Computed values

| crystal | system | functional | remark | energy of the activated complex relative to the reactant in the gas phase [eV] |
|---|---|---|---|---|
| elementary step HCOOH* → COOH* + H* on N(CH3)2-covered Mo(110) with 4.5 preadsorbed N(CH3)2 per nm² | 1.12 nm² cell | r2SCAN+rVV10//rev-vdW-DF2 | the same calculation in rev-vdW-DF2 missed its lab check on clean surfaces' barriers; the layer rearranges into a higher form than its reference, and a lower one may exist; any barrier to entering the layer is left out | -0.95 |
| iodine transfer to the surface (SiH2I2* → SiH2I* + I*) on Si-terminated C54-TiSi2(111) with an initial F adatom density of 15.4 nm⁻² | 1.36 nm² cell | optB88-vdW//rev-vdW-DF2 | the same calculation in rev-vdW-DF2 missed its lab check on clean surfaces' barriers; the layer has a lower arrangement that the search missed; the surface itself rearranges; counts from the reactant's rearranged layer; the top may be too high, as its layer is in a higher form than the reactant's; may include a further rebuilding of the surface | 1.85 |
| reaction Rh(Me-amd)(CO)2* → Rh(Me-amd)(CO)* + CO* on Rh(111) precovered with 11.4 Al per nm² | 1.57 nm² cell, Me-amd: N,N'-dimethylacetamidinate | optB88-vdW//rev-vdW-DF2 | the same calculation in rev-vdW-DF2 missed its lab check on clean surfaces' barriers; the layer has a lower arrangement that the search missed; the barrier may be far too high, as the path may not begin at the reactant's lowest pose; the surface itself rearranges; the search may have missed a lower arrangement of the layer; only an estimate, as no saddle converged | -3.22 |
| the reaction Ni(CH2CHCH2)(Cp)* → Ni(cyclo[CCHCHCHCH])(CH2CHCH2)* + H* on Ni/Si-terminated NiSi(111) precovered with 2.6 H per nm² | 1.16 nm² cell | r2SCAN+rVV10//rev-vdW-DF2 | the same calculation in rev-vdW-DF2 missed its lab check on clean surfaces' barriers; the layer rearranges into a higher form than its reference, and a lower one may exist; any barrier to entering the layer is left out | -0.38 |
| conversion of adsorbed CH3CH(CH3)OH to adsorbed CH3C(CH3)OH plus adsorbed hydrogen on Ru(0001) covered beforehand by 1.3 hfac per nm² | 1.59 nm² cell, hfac: hexafluoroacetylacetonate | rev-vdW-DF2 | this method missed its lab check on clean surfaces' barriers; any barrier to entering the layer is left out | -0.48 |
| decomposition of surface-bound HCN to surface-bound CH and N on Ir(111) already carrying 3.9 N adatoms per nm² | 1.03 nm² cell | RPBE//rev-vdW-DF2 | the barrier may be too high, as the path starts above the reactants' lowest state; the layer rearranges into a higher form than its reference, and a lower one may exist; any barrier to entering the layer is left out | 1.04 |